Computed values

Task: estimate the r²SCAN result for monoclinic SrTiV2O8 [#15].
Answer: me* (DOS) 1.7 mₑ, CB effective density of states at room temperature 5.6e+19 cm^-3, energy separation between the two lowest conduction bands 0.33 eV, effective mass of holes 3.6 mₑ, DOS effective mass m*_DOS (holes) 6.0 mₑ and hole effective density of states (Nv) at room temperature 3.7e+20 cm^-3

Q: What does r²SCAN give for orthorhombic AgInTeS4 [#74]?
A: The me* (DOS) is 0.51 mₑ, the CB effective density of states at room temperature is 9.1e+18 cm^-3, the energy separation between the two lowest conduction bands is 1.06 eV, the effective mass of holes is 1.6 mₑ, the DOS effective mass m*_DOS (holes) is 6.8 mₑ and the hole effective density of states (Nv) at room temperature is 4.5e+20 cm^-3.

Task: estimate the r2SCAN+U result for orthorhombic FeAlF5 [#71].
Answer: me* (DOS) 45 mₑ, CB effective density of states at room temperature 7.6e+21 cm^-3, separation between the lowest conduction band and the next one of the same spin 0.21 eV, DOS effective mass m*_DOS (holes) 35 mₑ, hole effective density of states (Nv) at room temperature 5.3e+21 cm^-3 and valence-band separation Ev1 − Ev2 within the VBM spin channel 1.90 eV

Q: What does r²SCAN give for NaNd(SeO4)2 [I-4m2]?
A: The me* (DOS) is 0.55 mₑ, the CB effective density of states at room temperature is 1e+19 cm^-3, the energy separation between the two lowest conduction bands is 1.40 eV, the effective mass of holes is 4.7 mₑ, the DOS effective mass m*_DOS (holes) is 6.1 mₑ and the hole effective density of states (Nv) at room temperature is 3.8e+20 cm^-3.

Q: What does r2SCAN+rVV10 give for monoclinic Cs2BaCeSe4 [#10]?
A: The me* (DOS) is 19 mₑ, the CB effective density of states at room temperature is 2.1e+21 cm^-3, the energy separation between the two lowest conduction bands is 0.00 eV, the effective mass of holes is 0.96 mₑ, the DOS effective mass m*_DOS (holes) is 0.92 mₑ and the hole effective density of states (Nv) at room temperature is 2.2e+19 cm^-3.

Q: What does r²SCAN give for Ba4PbZr3O12 [Im-3m]?
A: The me* (DOS) is 0.39 mₑ, the CB effective density of states at room temperature is 6.1e+18 cm^-3, the energy separation between the two lowest conduction bands is 1.51 eV, the effective mass of holes is 2.1 mₑ, the DOS effective mass m*_DOS (holes) is 6.7 mₑ and the hole effective density of states (Nv) at room temperature is 4.4e+20 cm^-3.

Task: estimate the r²SCAN result for tetragonal KNaCmTaO5 [#129].
Answer: me* (DOS) 1.2 mₑ, CB effective density of states at room temperature 3.2e+19 cm^-3, separation between the lowest conduction band and the next one of the same spin 0.48 eV, effective mass of holes 3.0 mₑ, DOS effective mass m*_DOS (holes) 4.2 mₑ and hole effective density of states (Nv) at room temperature 2.2e+20 cm^-3

Task: estimate the r²SCAN result for monoclinic CaMgTaN3 [#11].
Answer: me* (DOS) 0.79 mₑ, CB effective density of states at room temperature 1.8e+19 cm^-3, energy separation between the two lowest conduction bands 0.94 eV, effective mass of holes 0.95 mₑ, DOS effective mass m*_DOS (holes) 1.8 mₑ and hole effective density of states (Nv) at room temperature 6e+19 cm^-3